Relaxed structures from a DFT study of Zn on Ge's site at the Lomer edge dislocation in Ge (Fd-3m)

They can include metastable forms and reference structures, such as a clean host or a free molecule. Learned potentials proposed many of the starting structures, and made any amorphous part.

The defect in the dipole's cell (Ge559Zn), relaxed in r2SCAN:
560
Lattice="19.962 -20.1924 -2.0262 19.9653 20.1924 1.9898 0 0 16.0607" pbc="T T T"
Ge 20.052 -18.042 -0.021
Ge 18.168 -16.556 -0.025
Ge 22.156 -16.598 -0.026
Ge 20.494 -12.276 -0.023
Ge 24.504 -12.273 -0.026
Ge 16.591 -12.213 -0.018
Ge 12.658 -12.084 -0.014
Ge 14.662 -10.766 -0.018
Ge 18.564 -10.796 -0.019
Ge 22.502 -10.823 -0.025
Ge 26.571 -10.848 -0.026
Ge 8.643 -6.775 -0.006
Ge 12.644 -6.774 -0.013
Ge 16.522 -6.612 -0.016
Ge 20.396 -6.492 -0.021
Ge 24.427 -6.451 -0.024
Ge 28.558 -6.305 -0.026
Ge 32.666 -6.306 -0.027
Ge 10.641 -5.481 -0.011
Ge 6.767 -5.273 -0.007
Ge 14.51 -5.27 -0.013
Ge 18.357 -5.058 -0.018
Ge 22.335 -5.033 -0.02
Ge 26.4 -4.955 -0.024
Ge 34.833 -4.964 -0.029
Ge 30.612 -4.775 -0.029
Ge 9.402 -1.316 -0.012
Ge 11.894 -1.316 -0.011
Ge 1.614 -0.754 0
Ge 5.647 -0.826 -0.003
Ge 15.653 -0.822 -0.015
Ge 19.683 -0.745 -0.016
Ge 23.722 -0.69 -0.019
Ge 37.496 -0.695 -0.033
Ge 27.825 -0.552 -0.023
Ge 33.387 -0.551 -0.03
Ge 19.686 -19.451 1.984
Ge 22.34 -15.163 1.983
Ge 18.359 -15.137 1.985
Ge 20.397 -13.704 1.983
Ge 24.429 -13.742 1.981
Ge 16.517 -13.584 1.988
Ge 10.649 -9.427 1.997
Ge 14.668 -9.426 1.991
Ge 18.565 -9.401 1.988
Ge 22.5 -9.37 1.983
Ge 26.567 -9.342 1.981
Ge 30.601 -9.332 1.979
Ge 8.626 -8.11 1.998
Ge 12.66 -8.107 1.993
Ge 16.593 -7.983 1.991
Ge 20.491 -7.92 1.987
Ge 24.499 -7.919 1.983
Ge 28.578 -7.826 1.98
Ge 10.647 -4.178 1.996
Ge 6.873 -3.908 2
Ge 14.424 -3.908 1.994
Ge 18.172 -3.641 1.989
Ge 22.154 -3.598 1.987
Ge 26.267 -3.492 1.983
Ge 34.958 -3.497 1.977
Ge 30.611 -3.239 1.979
Ge 8.873 -2.603 1.994
Ge 12.42 -2.606 1.997
Ge 5.188 -2.222 2.001
Ge 16.098 -2.22 1.993
Ge 20.048 -2.153 1.991
Ge 24.068 -2.108 1.989
Ge 37.16 -2.12 1.97
Ge 28.239 -1.967 1.984
Ge 32.983 -1.971 1.976
Ge 8.283 1.969 1.999
Ge 13.015 1.969 1.995
Ge 4.113 2.106 2.002
Ge 17.183 2.114 1.992
Ge 21.2 2.16 1.99
Ge 25.147 2.224 1.988
Ge 36.059 2.221 1.972
Ge 28.828 2.607 1.981
Ge 32.375 2.604 1.982
Ge 10.646 3.241 1.998
Ge 6.308 3.492 1.999
Ge 14.982 3.496 1.996
Ge 19.095 3.608 1.995
Ge 23.075 3.649 1.993
Ge 26.824 3.91 1.985
Ge 34.376 3.908 1.974
Ge 30.6 4.18 1.98
Ge 8.623 7.828 1.998
Ge 12.673 7.83 1.996
Ge 16.751 7.914 1.985
Ge 20.753 7.942 1.995
Ge 24.647 7.982 1.984
Ge 28.588 8.109 1.984
Ge 10.646 9.336 1.998
Ge 14.684 9.345 1.999
Ge 18.727 9.38 2.027
Ge 22.688 9.418 2.021
Ge 26.571 9.426 1.988
Ge 30.601 9.429 1.977
Ge 24.718 13.584 2.003
Ge 16.852 13.737 2.011
Ge 22.866 15.141 1.966
Ge 18.954 15.152 1.969
Ge 20.879 13.671 2.058
Ge 20.053 -18.041 3.992
Ge 18.168 -16.555 3.99
Ge 22.157 -16.597 3.989
Ge 20.494 -12.275 3.992
Ge 24.504 -12.273 3.989
Ge 16.591 -12.213 3.997
Ge 12.658 -12.084 4.001
Ge 14.663 -10.766 3.997
Ge 18.564 -10.796 3.996
Ge 22.502 -10.823 3.99
Ge 26.571 -10.848 3.988
Ge 8.646 -6.774 4.004
Ge 12.645 -6.774 4.001
Ge 16.523 -6.611 3.999
Ge 20.396 -6.492 3.994
Ge 24.427 -6.451 3.991
Ge 28.558 -6.305 3.987
Ge 32.666 -6.306 3.982
Ge 10.643 -5.48 4.003
Ge 6.771 -5.271 4.005
Ge 14.511 -5.269 4.002
Ge 18.357 -5.058 3.998
Ge 22.336 -5.032 3.995
Ge 26.4 -4.954 3.991
Ge 34.833 -4.965 3.981
Ge 30.612 -4.775 3.987
Ge 9.402 -1.315 4.002
Ge 11.895 -1.316 4.005
Ge 1.615 -0.755 4.01
Ge 5.647 -0.826 4.009
Ge 15.653 -0.822 4
Ge 19.683 -0.745 3.999
Ge 23.722 -0.69 3.996
Ge 37.497 -0.695 3.978
Ge 27.825 -0.552 3.992
Ge 33.387 -0.551 3.983
Ge 7.87 0.554 4.006
Ge 13.423 0.553 4.002
Ge 3.765 0.688 4.009
Ge 17.526 0.697 4
Ge 21.565 0.753 3.997
Ge 25.597 0.828 3.995
Ge 35.615 0.822 3.976
Ge 29.356 1.317 3.988
Ge 31.85 1.315 3.989
Ge 10.65 4.777 4.005
Ge 6.441 4.956 4.007
Ge 14.856 4.958 4.003
Ge 18.916 5.044 4.001
Ge 22.885 5.067 3.999
Ge 26.732 5.273 3.993
Ge 34.471 5.269 3.983
Ge 30.603 5.483 3.988
Ge 8.597 6.309 4.006
Ge 12.698 6.311 4.004
Ge 16.821 6.459 4.003
Ge 20.85 6.51 4.002
Ge 24.722 6.618 3.997
Ge 28.598 6.777 3.991
Ge 32.6 6.778 3.982
Ge 22.62 10.829 4.011
Ge 26.587 10.771 3.995
Ge 14.678 10.858 4.002
Ge 18.813 10.851 4.004
Ge 16.77 12.233 4.001
Ge 24.626 12.183 3.993
Zn 20.731 12.291 3.995
Ge 12.663 12.363 4.004
Ge 23.095 16.532 3.997
Ge 19.114 16.571 3.999
Ge 21.211 18.026 3.992
Ge 19.685 -19.447 5.999
Ge 22.34 -15.161 5.997
Ge 18.359 -15.136 5.999
Ge 20.398 -13.703 5.998
Ge 24.429 -13.741 5.996
Ge 16.518 -13.584 6.003
Ge 10.642 -9.426 6.012
Ge 14.665 -9.425 6.006
Ge 18.565 -9.401 6.004
Ge 22.503 -9.37 5.998
Ge 26.573 -9.343 5.996
Ge 30.613 -9.332 5.993
Ge 8.62 -8.106 6.01
Ge 12.656 -8.106 6.008
Ge 16.592 -7.983 6.006
Ge 20.492 -7.92 6.002
Ge 24.503 -7.919 5.998
Ge 28.586 -7.825 5.995
Ge 10.649 -4.178 6.011
Ge 6.873 -3.905 6.011
Ge 14.424 -3.908 6.01
Ge 18.172 -3.641 6.005
Ge 22.153 -3.598 6.002
Ge 26.267 -3.491 5.998
Ge 34.954 -3.496 5.988
Ge 30.609 -3.238 5.993
Ge 8.876 -2.603 6.01
Ge 12.421 -2.605 6.013
Ge 5.199 -2.208 6.024
Ge 16.099 -2.219 6.008
Ge 20.048 -2.153 6.006
Ge 24.068 -2.108 6.004
Ge 37.146 -2.105 5.988
Ge 28.238 -1.967 5.999
Ge 32.979 -1.97 5.99
Ge 8.283 1.97 6.014
Ge 13.016 1.969 6.01
Ge 4.114 2.107 6.017
Ge 17.183 2.114 6.008
Ge 21.2 2.16 6.006
Ge 25.147 2.224 6.004
Ge 36.06 2.22 5.986
Ge 28.828 2.607 5.995
Ge 32.375 2.604 5.996
Ge 10.647 3.241 6.013
Ge 6.309 3.493 6.014
Ge 14.983 3.496 6.011
Ge 19.095 3.608 6.008
Ge 23.075 3.649 6.005
Ge 26.824 3.91 6
Ge 34.377 3.907 5.988
Ge 30.601 4.18 5.995
Ge 8.623 7.828 6.014
Ge 12.674 7.83 6.013
Ge 16.751 7.913 6.021
Ge 20.755 7.941 6.009
Ge 24.653 7.977 6.015
Ge 28.588 8.109 6
Ge 10.646 9.336 6.012
Ge 14.685 9.345 6.005
Ge 18.728 9.378 5.978
Ge 22.695 9.41 5.982
Ge 26.573 9.426 5.998
Ge 30.602 9.429 5.992
Ge 24.723 13.585 5.988
Ge 16.852 13.734 5.992
Ge 20.888 13.663 5.954
Ge 18.956 15.143 6.016
Ge 22.868 15.139 6.022
Ge 20.053 -18.037 8.009
Ge 18.168 -16.553 8.004
Ge 22.157 -16.595 8.003
Ge 20.495 -12.275 8.007
Ge 24.505 -12.273 8.004
Ge 16.591 -12.213 8.012
Ge 12.658 -12.084 8.017
Ge 10.637 -10.764 8.018
Ge 14.663 -10.766 8.012
Ge 18.565 -10.796 8.011
Ge 22.503 -10.823 8.006
Ge 26.573 -10.848 8.004
Ge 8.644 -6.775 8.02
Ge 12.643 -6.774 8.016
Ge 16.522 -6.612 8.014
Ge 20.396 -6.493 8.01
Ge 24.428 -6.451 8.006
Ge 28.559 -6.306 8.003
Ge 32.664 -6.306 7.999
Ge 10.642 -5.48 8.018
Ge 6.775 -5.266 8.019
Ge 14.51 -5.27 8.017
Ge 18.357 -5.058 8.012
Ge 22.336 -5.033 8.01
Ge 26.4 -4.955 8.006
Ge 34.823 -4.956 7.998
Ge 30.612 -4.774 8.002
Ge 9.403 -1.314 8.018
Ge 11.895 -1.316 8.021
Ge 5.653 -0.819 8.03
Ge 15.653 -0.822 8.016
Ge 1.614 -0.749 8.027
Ge 19.683 -0.745 8.014
Ge 23.722 -0.69 8.012
Ge 37.494 -0.687 7.997
Ge 27.825 -0.552 8.007
Ge 33.386 -0.551 7.999
Ge 7.875 0.558 8.024
Ge 13.423 0.554 8.018
Ge 3.768 0.691 8.024
Ge 17.526 0.697 8.015
Ge 21.565 0.752 8.012
Ge 25.598 0.827 8.01
Ge 35.611 0.828 7.992
Ge 29.356 1.317 8.003
Ge 31.85 1.316 8.004
Ge 10.65 4.777 8.021
Ge 6.442 4.956 8.022
Ge 14.851 4.952 8.024
Ge 18.915 5.039 8.017
Ge 22.887 5.064 8.015
Ge 26.74 5.267 8.012
Ge 34.471 5.27 7.996
Ge 30.605 5.482 8.003
Ge 8.597 6.309 8.021
Ge 12.697 6.31 8.019
Ge 16.817 6.447 8.021
Ge 20.851 6.504 8.008
Ge 24.73 6.607 8.017
Ge 28.601 6.776 8.006
Ge 32.601 6.778 7.997
Ge 18.77 10.825 7.999
Ge 22.671 10.798 8.002
Ge 26.579 10.77 8.006
Ge 14.694 10.851 8.013
Ge 24.645 12.216 7.997
Ge 16.765 12.274 8.007
Ge 20.76 12.315 7.996
Ge 12.678 12.367 8.017
Ge 19.103 16.596 8.01
Ge 23.107 16.56 8.014
Ge 21.209 18.034 8.008
Ge 19.685 -19.445 10.012
Ge 22.341 -15.161 10.014
Ge 18.36 -15.136 10.016
Ge 20.398 -13.703 10.013
Ge 24.43 -13.741 10.011
Ge 16.518 -13.584 10.018
Ge 10.642 -9.426 10.027
Ge 14.665 -9.426 10.021
Ge 18.565 -9.401 10.019
Ge 22.503 -9.37 10.014
Ge 26.573 -9.343 10.012
Ge 30.613 -9.332 10.01
Ge 8.621 -8.105 10.028
Ge 12.656 -8.106 10.023
Ge 16.592 -7.983 10.021
Ge 20.492 -7.92 10.018
Ge 24.503 -7.919 10.014
Ge 28.586 -7.825 10.011
Ge 10.646 -4.179 10.026
Ge 6.874 -3.908 10.031
Ge 14.424 -3.909 10.025
Ge 18.172 -3.641 10.02
Ge 22.153 -3.599 10.017
Ge 26.267 -3.492 10.014
Ge 34.952 -3.493 10.007
Ge 30.609 -3.238 10.01
Ge 8.874 -2.602 10.025
Ge 12.42 -2.608 10.027
Ge 5.196 -2.216 10.032
Ge 16.098 -2.22 10.023
Ge 20.048 -2.154 10.021
Ge 24.068 -2.108 10.019
Ge 37.147 -2.106 10.001
Ge 28.238 -1.967 10.014
Ge 32.979 -1.968 10.006
Ge 8.288 1.974 10.03
Ge 13.015 1.967 10.028
Ge 4.114 2.11 10.033
Ge 17.183 2.113 10.024
Ge 21.2 2.158 10.022
Ge 25.147 2.223 10.02
Ge 36.059 2.227 10.001
Ge 28.83 2.605 10.013
Ge 32.376 2.604 10.012
Ge 10.648 3.243 10.028
Ge 6.311 3.494 10.029
Ge 14.981 3.492 10.03
Ge 19.096 3.605 10.024
Ge 23.075 3.647 10.021
Ge 26.827 3.906 10.019
Ge 34.375 3.911 10.002
Ge 30.602 4.18 10.01
Ge 8.625 7.828 10.029
Ge 12.676 7.83 10.027
Ge 16.756 7.923 10.023
Ge 20.758 7.926 10.021
Ge 24.651 7.986 10.02
Ge 28.588 8.11 10.014
Ge 10.649 9.338 10.027
Ge 14.687 9.349 10.023
Ge 18.751 9.382 10.014
Ge 22.682 9.413 10.014
Ge 26.577 9.43 10.013
Ge 24.732 13.581 10.012
Ge 16.835 13.739 10.019
Ge 20.861 13.695 10.026
Ge 22.891 15.141 10.016
Ge 18.922 15.164 10.017
Ge 20.053 -18.041 12.026
Ge 18.168 -16.555 12.02
Ge 22.156 -16.597 12.019
Ge 20.495 -12.275 12.023
Ge 24.505 -12.273 12.02
Ge 16.592 -12.213 12.027
Ge 12.657 -12.084 12.032
Ge 14.663 -10.766 12.027
Ge 18.565 -10.796 12.026
Ge 22.503 -10.823 12.021
Ge 26.573 -10.848 12.019
Ge 8.644 -6.775 12.039
Ge 12.643 -6.774 12.032
Ge 16.522 -6.612 12.029
Ge 20.396 -6.493 12.025
Ge 24.428 -6.451 12.021
Ge 28.559 -6.305 12.019
Ge 32.664 -6.306 12.017
Ge 10.642 -5.48 12.034
Ge 6.774 -5.267 12.039
Ge 14.51 -5.27 12.033
Ge 18.357 -5.058 12.028
Ge 22.336 -5.033 12.025
Ge 26.4 -4.955 12.021
Ge 34.823 -4.955 12.016
Ge 30.612 -4.773 12.018
Ge 9.402 -1.316 12.034
Ge 11.894 -1.32 12.036
Ge 5.654 -0.817 12.037
Ge 15.652 -0.824 12.031
Ge 1.613 -0.747 12.045
Ge 19.683 -0.747 12.03
Ge 23.722 -0.691 12.027
Ge 37.492 -0.683 12.008
Ge 27.825 -0.553 12.023
Ge 33.388 -0.551 12.015
Ge 13.421 0.549 12.033
Ge 7.875 0.558 12.034
Ge 3.767 0.691 12.037
Ge 17.526 0.695 12.03
Ge 21.566 0.75 12.028
Ge 25.598 0.826 12.026
Ge 35.611 0.831 12.004
Ge 29.359 1.314 12.019
Ge 31.852 1.316 12.019
Ge 10.651 4.778 12.036
Ge 6.442 4.957 12.038
Ge 14.856 4.959 12.034
Ge 18.916 5.039 12.032
Ge 22.888 5.064 12.03
Ge 26.734 5.273 12.024
Ge 34.472 5.269 12.014
Ge 30.604 5.483 12.018
Ge 8.598 6.309 12.037
Ge 12.699 6.312 12.035
Ge 16.826 6.46 12.034
Ge 20.852 6.503 12.032
Ge 24.723 6.618 12.027
Ge 28.601 6.777 12.02
Ge 32.601 6.777 12.012
Ge 18.755 10.822 12.033
Ge 22.681 10.797 12.031
Ge 26.582 10.768 12.024
Ge 14.69 10.851 12.033
Ge 24.652 12.217 12.024
Ge 16.757 12.279 12.033
Ge 20.755 12.286 12.031
Ge 12.676 12.368 12.034
Ge 23.094 16.549 12.03
Ge 19.104 16.594 12.03
Ge 21.208 18.038 12.023
Ge 19.686 -19.451 14.029
Ge 22.34 -15.163 14.029
Ge 18.359 -15.137 14.031
Ge 20.397 -13.704 14.028
Ge 24.429 -13.742 14.026
Ge 16.518 -13.585 14.034
Ge 10.642 -9.426 14.043
Ge 14.665 -9.425 14.036
Ge 18.565 -9.402 14.034
Ge 22.503 -9.37 14.029
Ge 26.573 -9.343 14.027
Ge 30.613 -9.332 14.026
Ge 8.619 -8.107 14.046
Ge 12.656 -8.106 14.039
Ge 16.592 -7.983 14.037
Ge 20.492 -7.92 14.033
Ge 24.503 -7.919 14.029
Ge 28.586 -7.825 14.027
Ge 10.647 -4.179 14.043
Ge 6.871 -3.906 14.05
Ge 14.424 -3.909 14.04
Ge 18.172 -3.641 14.035
Ge 22.153 -3.599 14.033
Ge 26.266 -3.492 14.029
Ge 34.953 -3.494 14.027
Ge 30.609 -3.237 14.026
Ge 8.874 -2.604 14.041
Ge 12.42 -2.607 14.043
Ge 5.2 -2.207 14.038
Ge 16.098 -2.221 14.038
Ge 20.048 -2.154 14.037
Ge 24.068 -2.108 14.034
Ge 37.143 -2.099 14.01
Ge 28.238 -1.967 14.029
Ge 32.98 -1.969 14.022
Ge 8.283 1.969 14.045
Ge 13.014 1.967 14.038
Ge 4.114 2.107 14.049
Ge 17.183 2.113 14.037
Ge 21.2 2.158 14.035
Ge 25.147 2.223 14.034
Ge 36.06 2.22 14.018
Ge 28.83 2.606 14.025
Ge 32.376 2.604 14.028
Ge 10.646 3.241 14.043
Ge 6.309 3.493 14.044
Ge 14.981 3.492 14.039
Ge 19.096 3.605 14.04
Ge 23.075 3.647 14.038
Ge 26.826 3.907 14.028
Ge 34.377 3.907 14.02
Ge 30.602 4.18 14.025
Ge 8.625 7.829 14.045
Ge 12.676 7.83 14.043
Ge 16.756 7.923 14.044
Ge 20.758 7.927 14.042
Ge 24.65 7.988 14.037
Ge 28.588 8.109 14.03
Ge 10.649 9.338 14.044
Ge 14.687 9.349 14.044
Ge 22.68 9.414 14.047
Ge 26.577 9.43 14.033
Ge 30.602 9.429 14.023
Ge 24.731 13.582 14.039
Ge 16.835 13.74 14.046
Ge 20.86 13.695 14.04
Ge 22.891 15.141 14.037
Ge 18.922 15.167 14.038
Ge 18.751 9.383 14.052
Ge 13.423 0.553 16.047
Ge 17.526 0.696 16.045
Ge 21.565 0.752 16.044
Ge 25.597 0.827 16.041
Ge 35.615 0.823 16.024
Ge 29.356 1.317 16.034
Ge 31.85 1.315 16.035
Ge 14.85 4.952 16.044
Ge 18.915 5.039 16.046
Ge 22.886 5.065 16.045
Ge 26.738 5.269 16.036
Ge 34.471 5.268 16.029
Ge 30.604 5.482 16.033
Ge 12.696 6.309 16.05
Ge 16.817 6.448 16.046
Ge 24.727 6.611 16.039
Ge 28.6 6.776 16.035
Ge 32.601 6.777 16.027
Ge 26.578 10.77 16.043
Ge 24.644 12.216 16.05
Ge 19.096 16.604 16.048
Ge 23.107 16.563 16.045
Ge 21.209 18.036 16.035
Ge 7.87 0.554 16.052
Ge 3.765 0.688 16.054
Ge 10.649 4.776 16.05
Ge 6.441 4.956 16.053
Ge 8.596 6.308 16.052
Ge 20.851 6.505 16.055
Ge 18.769 10.828 16.069
Ge 22.668 10.803 16.063
Ge 14.693 10.852 16.053
Ge 16.764 12.276 16.057
Ge 20.757 12.321 16.066
Ge 12.677 12.367 16.052
